DFT results

Within r2SCAN+rVV10, the (10-14) surface of Sc2PTe [R-3m] is found to have a work function of 3.58 eV. Within DFT-r2SCAN, Fe3Rh3Ge2 [Pmmm] is found to have a maximum on-site magnetic moment of 3.25 μB, a spontaneous magnetization of 1.15 T, a Fermi-level spin polarization magnitude of 0.00 % and a FM stabilisation energy against the most favourable competing order of 5 meV per magnetic atom. Within r2SCAN+rVV10, the (010) surface of Tb5Se6 [C2/m] is found to have a work function of 2.83 eV. ordered AlSe0.5S0.5 [P3m1] was studied in an optimally tuned hybrid (PBE-based), where its tuned short-range exact-exchange mixing parameter equals 14.8 % and its spread Ω of the Wannier function used in the optimal tuning equals 4.03 Å². The (100) surface of RuZn16Sn15As24N8 [P1] was studied in DFT-r2SCAN, where its γ_surf equals 0.73 J m-2. Within DFT-HSE06, fergusonite YNbO4 [C2/c] is found to have a formation energy from the elements of -3.30 eV atom⁻¹. Within DFT-r2SCAN, ordered Mg0.25Hg0.25Zn0.5S [I-42m] is found to have a conduction-band density of states effective mass of 0.21 m_e, a hole density-of-states effective mass of 2.03 m_e, a minimum interband spacing to the next-higher band over near-edge electron states of 1.79 eV, a m*_e along the lightest axis of 0.22 m_e, a largest principal value of the conduction-band effective mass tensor of 0.23 m_e and a splitting between the spin-up and spin-down conduction band minima of 0.00 eV. Sr3Bi2Se6 [R-3m] was studied in DFT-HSE06, where its calculated minimum direct band gap equals 1.24 eV.